DFT results

PtPdAgB [R3m], neutral Pd-on-Ag antisite, 28-atom cell by r²SCAN → density of states within about 0.4 eV of the Fermi level 0.262 states/eV per atom